{"compound": "Al3NiCa3Si2", "space_group": "P-62m, #189", "system": "(10-10) face, 5.9 Å film", "method": "PET-OMat-S (machine-learned potential)", "surface energy [J m-2]": 1.07}
{"compound": "IrSc6As2", "space_group": "P-62m, #189", "system": "(10-10) face, 12.6 Å film", "method": "BEEF-vdW", "remark": "doubtful: it includes the strain energy of another functional's geometry", "surface energy [J m-2]": 0.95}
{"compound": "Zn3Cu2Ta", "space_group": "P4/mmm, #123", "system": "(1 1 0) face, 6.0 Å film", "method": "r2SCAN meta-GGA", "surface energy [J m-2]": 1.81}
{"compound": "NiPt2Fe", "space_group": "I-4m2, #119", "system": "(1 0 0) face, 5.6 Å film", "method": "r2SCAN+rVV10", "surface energy [J m-2]": 2.61}
{"compound": "Ga2Ge2O7", "space_group": "P21/c", "system": "(010) surface, 4.9 Å film", "method": "r2SCAN+D3(BJ)-ATM", "surface energy [J m-2]": 0.93}
{"compound": "CoMnGe", "space_group": "P63/mmc, #194", "system": "(10-10) face, 10.4 Å film", "method": "DFT-LDA", "remark": "doubtful: it includes the strain energy of another functional's geometry", "surface energy [J m-2]": 2.52}
{"compound": "tetragonal YSF", "system": "(1 0 0) face, 14.9 Å film", "method": "r2SCAN+D3(BJ)+SOC", "remark": "doubtful: it includes the strain energy of another functional's geometry", "surface energy [J m-2]": 1.11}
{"compound": "Ti5Ru6As", "space_group": "Immm", "system": "(001) surface, 12.9 Å film", "method": "r2SCAN+D3(BJ)", "surface energy [J m-2]": 3.38}
{"compound": "AuV", "space_group": "P21/m, #11", "system": "(0 1 0) face, 5.5 Å film", "method": "HSE06 hybrid DFT", "remark": "doubtful: it includes the strain energy of another functional's geometry", "surface energy [J m-2]": 1.25}
{"compound": "LaScPd2", "space_group": "P4/mmm", "system": "(110) surface, 9.5 Å film", "method": "r2SCAN meta-GGA", "surface energy [J m-2]": 0.90}
{"compound": "WNb2Si2", "space_group": "P4/mbm, #127", "system": "(1 0 0) face, 9.8 Å film", "method": "r2SCAN meta-GGA", "surface energy [J m-2]": 2.52}
{"compound": "GaB2P2Sb", "space_group": "P3m1, #156", "system": "(11-20) face, 7.2 Å film", "method": "PET-MAD-S 1.6 (machine-learned potential)", "surface energy [J m-2]": 0.93}